Computed values

formula  symmetry  case  functional  ΔE_sub [eV]
Mg3HgZn4Te8  P3m1  copper incorporated on the zinc sublattice (Cu_Zn) (site 1 of 4), substituted fraction x = 1/12  r²SCAN  1.5
Ga3Al4N7  C2/m  germanium incorporated on the aluminum sublattice (Ge_Al) (site 2 of 2), substituted fraction x = 1/16  PET-OMat-S (machine-learned potential)  3.7
stannite copper zinc germanium sulfide  I-42m  platinum incorporated on the zinc sublattice (Pt_Zn), substituted fraction x = 1/4  GGA-PBEsol  2.0
Ca6Al2O  C2/m  nitrogen incorporated on the oxygen sublattice (N_O), substituted fraction x = 1/4  SevenNet-l3i5 (machine-learned potential)  3.2